- the reaction HCN* → CN* + H* on Si-terminated MnP-type RhSi(011) (axes b < a < c): r²SCAN+rVV10//rev-vdW-DF2 (remark: not checked against measurements) reaction energy with each species adsorbed separately 0.00 eV
- zincblende InP (F4̄3m), vacancy-vacancy pair (Va_In–Va_P), charge -1, spin 1/2, about C3v symmetry, nucleus: P with 4 In at 2.53 to 2.61 Å, 2.53 Å from the atom with the most spin, mean of 6 alike: PBEsol on HSE06 geometries (remark: this charge is never the stable one) Voronoi spin population of the atom 0.019 electrons
- solid Fe(C8H14NO)2 (C8H14NO has SMILES CC([O-])=CC(C)=NC(C)C), molecular crystal, space group Iba2, 4 formula units per primitive cell: rev-vdW-DF2 average Fe–O bond length 1.924 Å, average Fe–N bond length 2.003 Å, min. intermol. C-H dist. 2.70 Å, closest intermolecular H···H contact 2.25 Å, closest intermolecular C···C contact 3.39 Å, min. intermol. Fe-C dist. 4.34 Å
- clean (101̄0)-oriented GaN surface, surface N atom (bonded to 3 Ga, and to Si of the adsorbate; 0.2 Å above the adsorbate-free surface's top heavy atom) beside the adsorbed product of the step SiMe3(NMe2) → SiMe3* + NMe2*, coverage = 1.01/nm2: r²SCAN+rVV10 (remark: the product may have lower forms) shortest N–Ga bond 1.98 Å, longest N-Ga bond distance 2.02 Å, r(N_surf–Si_ads) 1.80 Å
- gas-phase dissociative ionization e⁻ + AsHMe2 → AsMe2⁺ + H + 2 e⁻: ωB97M-V//ωB97X-D3(BJ) (remark: not checked against measurements) thermochemical threshold E_th(0 K) 10.80 eV
- bare Cu(111), reaction AlCl3 → AlCl2* + Cl*, 0.88 nm² cell, gas at 10 Pa: transition-state theory on rev-vdW-DF2//r²SCAN+rVV10 (remark: this method missed its lab check on sticking probabilities) k_B T² d ln k/dT for the reaction from the adsorbed state at 250 °C 0.21 eV, log10 of the surface reaction rate constant relative to the adsorbed state, k in s⁻¹, T = 250 °C 10.5, log k_b (base 10, backward reaction, s⁻¹) at 250 °C 11.5, log10 of the site-normalized forward reaction rate in s⁻¹ at 250 °C, treating the reaction as irreversible 4.3
- [FeF₅(H₂O)]²⁻ dianion in the aqueous phase, geometry: octahedral, multiplicity: 6: ωB97M-V/SMD//B3LYP-D4 with no outer waters lowest Fe–F Wiberg bond index 0.30, largest WBI among the Fe–F bonds 0.35, Wiberg bond index (WBI) of the Fe–water bond 0.12
- rutile TiO₂ supercell (16 formula units) containing 1 oxygen vacancy and 1 Be substituting for Ti, lowest-energy configuration found, relaxed to zero stress, space group P1, parent rutile axes with a ≤ b: PBEsol on r²SCAN+rVV10 geometries (remark: this method missed its lab check; the rutile cell is partly reconstructed; the rutile cell can't hold a distortion that may lower it) clamped-ion permittivity ε_∞,a 6.47, ε^∞_bb 6.51, optical dielectric constant along the c axis 7.69
- low-density amorphous structure of InGaZnO₄ at 5.53 grams per cubic centimetre, O atom (neighbours Ga at 1.84 Å (which has 4 O), Ga at 1.85 Å (4 O), Zn at 2.05 Å (5 O); 3.44 Å from the defect) at an O vacancy (charge 0; the missing O was bonded to 2 In and 1 Ga; nearest metals In at 1.5 Å, In at 2.0 Å, Ga at 2.9 Å, Ga at 3.2 Å and In at 3.2 Å): r²SCAN with half a core hole (remark: such values missed their lab check; a learned potential made the glass) shift in the O K-edge absorption threshold with respect to the same atom without the defect -0.31 eV, O K-edge absorption centroid shift relative to the same atom without the defect -0.05 eV
- Si2N2O (Cmc21), Cu on Si's site, charge 0, spin 3/2, about C1 symmetry, nucleus: N with 2 Si at 1.75 to 1.77 Å and 1 Cu at 1.89 Å, 1.89 Å from the atom with the most spin: DD-PBE0 on HSE06 geometries isotropic part of the nitrogen-14 hyperfine tensor 23.8 MHz, ¹⁴N dipolar HFCC A_dip (A∥ = A_iso + 2A_dip) 11.2 MHz, e²Qq/h (¹⁴N) 4.13 MHz, Voronoi spin population of the atom 0.928 electrons
- hydrogenated amorphous silicon carbonitride (SiCN:H) with 39% H (modelled as Si36N22C28H54), reaction Si-C + H2O → Si-OH + H-C of one molecule with one Si-C bond, at one 1.89 Å bond picked as typical, with the attacked Si bonded to 3 N and 1 C, and the leaving C to 2 H and 2 Si at angles of 107°, 110° and 115° to the bond: r²SCAN on r²SCAN+rVV10 geometries (remark: barely checked against measurements; the glass is a bond-switching model; probably about 0.2 eV too low, to judge by coupled cluster on molecules) E_TS (vs. free gas + empty glass) 2.58 eV, reaction barrier measured from the molecule's most stable state beside the bond 2.86 eV
- Cl substituting for N in a TiN(001)/monoclinic ZrO₂(010)/TiN(001) stack carrying 5.5 extra O atoms per nm², interface 1, electrode-side interfacial plane, coordination 5 Ti, 9.2×10^13 cm^-2: LAK (remark: one site in one model; includes a wider rearrangement of the stack; not checked against measurements) defect formation energy at the electrode Fermi level, referenced to Cl₂ and N₂ molecules 1.49 eV
- Si (Fd-3m) doped with 1.56 at.% substitutional Ga (7.7×10²⁰ cm⁻³), neutral dopants arranged periodically, cell fixed to the undoped r2SCAN cell: r2SCAN (remark: not checked against measurements) theoretical band gap change due to dopant-induced lattice strain alone 0.004 eV
- the reaction CH3CHNC(CH3)NC(CH2)CH3* → CH3C(CH2)NC(CH3)NCCH3* + H* on Ni-terminated δ-Ni2Si(100) (axes b < a < c): rev-vdW-DF2 (remark: not checked against measurements) reaction energy with each species adsorbed separately 0.54 eV
- the third transition state in the aqueous cleavage of the Ge-O bond of Ge(OH)F2-OGe(OH)3 (a cluster model of GeO2) by acid hydrolysis with H3O⁺, 3 further explicit waters, etchant at 1 mol/L, associative path; at this point: H transfer: ωB97M-V/SMD//B3LYP-D4 Wiberg bond index of the Ge–O bond to the leaving group 0.50, central Ge atomic charge (IAO) 1.80 e, partial charge on the leaving oxygen from intrinsic atomic orbital analysis -0.84 e
- the gas-phase dissociative ionization e⁻ + PEt2 → PEt⁺ + C2H5 + 2 e⁻: CCSD(T)//ωB97X-D3(BJ) (remark: not checked against measurements) thermochemical threshold E_th(0 K) 10.96 eV